DFT results

Crystal; System; Theory; Remark; Stable charge with the Fermi level at the VBM of Si [e]; Stable charge with the Fermi level at the CBM of Si [e]
V_Si near the interface of ZrO2-capped SiO2 on Si(001); 7.2 Å inside the Si from Si/SiO2 interface 1 (top (001) face of Si), site with 4 bonds to Si; DFT-r2SCAN; "one site in one model; shallow levels aren't counted; a nearby site is lower; a lower state of another sort isn't counted; the defect moves or rebonds away from this site"; 1; -2
B_Si close to the Si3N4–Si(001) interface; 0.7 angstroms inside the silicon from interface 1; HISS; "one site in one model; shallow levels aren't counted; includes a wider rearrangement of the stack"; 1; -1
vacant O site near the interface of the HfO2/SiO2 stack on the (001) face of Si; in amorphous HfO2, 0.1 Å away from interface 3, which is the second interface between SiO2 and HfO2, with 2 bonds to Hf and 1 to Si; DFT-HSE06; "one site in one model; shallow levels aren't counted; a lower structure may be missing"; 2; 0.00
near-interface V_O plus N for SiO2 on Si(001) (interface model 3); a-SiO2 side of interface 1, d = 1.8 Å; DFT-r2SCAN; "one site in one model; shallow levels aren't counted; includes a wider rearrangement of the stack; the defect moves or rebonds away from this site; its depth differs with its charge"; 1; 0.00
As_Si at the N_2O≡Si• dangling-bond site near the Si4O5N2/Si(001) interface; a-Si4O5N2 side of interface 1, d = 4.1 Å; HISS; "one site in one model; shallow levels aren't counted"; 0.00; -1